DFT results

crystal & symmetry & functional & V/N [Å^3/atom] \\
\hline
Y2Cu3Zn & Cm & r2SCAN & 18 \\